Calculated properties

When n-type carriers in F5InSr (C2/c, #15) is calculated with HSE06 with spin–orbit coupling, the Seebeck coefficient at 600 K (doping 1e+18 per cm³) is -520 μV/K, the Seebeck coefficient at 600 K (doping 1e+19 per cm³) is -324 μV/K and the Seebeck coefficient at 600 K (doping 1e+20 per cm³) is -144 μV/K. When n-type carriers in Br2NbS2 (P-1, #2) is calculated with r2SCAN with spin–orbit coupling, the Seebeck coefficient at 600 K (doping 1e+18 per cm³) is -677 μV/K, the Seebeck coefficient at 600 K (doping 1e+19 per cm³) is -479 μV/K, the Seebeck coefficient at 600 K (doping 1e+20 per cm³) is -282 μV/K and the Seebeck coefficient at 600 K (doping 1e+21 per cm³) is -99 μV/K. We ran r2SCAN with spin–orbit coupling on p-type transport in O11Pb9Ti (P4, #75) and found that its Seebeck coefficient at 600 K (doping 1e+18 per cm³) is 693 μV/K, its Seebeck coefficient at 600 K (doping 1e+19 per cm³) is 495 μV/K, its Seebeck coefficient at 600 K (doping 1e+20 per cm³) is 298 μV/K and its Seebeck coefficient at 600 K (doping 1e+21 per cm³) is 107 μV/K. We ran HSE06 with spin–orbit coupling on p-type transport in Ga2GeO5 (Pnnm, #58) (remark: The holes are so heavy that they may hop rather than move in bands, which the calculation assumes) and found that its Seebeck coefficient at 600 K (doping 1e+18 per cm³) is 803 μV/K, its Seebeck coefficient at 600 K (doping 1e+19 per cm³) is 604 μV/K, its Seebeck coefficient at 600 K (doping 1e+20 per cm³) is 406 μV/K and its Seebeck coefficient at 600 K (doping 1e+21 per cm³) is 208 μV/K. We ran r2SCAN with spin–orbit coupling on n-type carriers in NaORb (P4/nmm, #129) and found that its Seebeck coefficient at 600 K (doping 1e+18 per cm³) is -447 μV/K, its Seebeck coefficient at 600 K (doping 1e+19 per cm³) is -253 μV/K and its Seebeck coefficient at 600 K (doping 1e+20 per cm³) is -93 μV/K. When n-type carriers in As3In5S3 (Pmm2, #25) is calculated with HSE06 with spin–orbit coupling, the Seebeck coefficient at 600 K (doping 1e+18 per cm³) is -319 μV/K, the Seebeck coefficient at 600 K (doping 1e+19 per cm³) is -144 μV/K and the Seebeck coefficient at 600 K (doping 1e+20 per cm³) is -46 μV/K. We ran r2SCAN with spin–orbit coupling on electrons in Al2CS (P-4m2) (remark: The undoped crystal's own electrons and holes change the coefficient by 10 μV/K or more up to 10¹⁸ per cm³ at 900 K, and the second set's often at heavier doping and lower temperature too. Those values hang on the gap, and on giving electrons and holes the same relaxation time. r2SCAN usually makes a gap too narrow. HSE06 gives these bands a gap of 1.18 eV) and found that its Seebeck coefficient at 600 K (doping 1e+18 per cm³) is -419 μV/K, its Seebeck coefficient at 600 K (doping 1e+19 per cm³) is -227 μV/K and its Seebeck coefficient at 600 K (doping 1e+20 per cm³) is -78 μV/K. When n-type carriers in C6CdCs2FeN6 (Fm-3m, #225) is calculated with r2SCAN with spin–orbit coupling, the Seebeck coefficient at 600 K (doping 1e+18 per cm³) is -801 μV/K, the Seebeck coefficient at 600 K (doping 1e+19 per cm³) is -602 μV/K, the Seebeck coefficient at 600 K (doping 1e+20 per cm³) is -404 μV/K and the Seebeck coefficient at 600 K (doping 1e+21 per cm³) is -208 μV/K.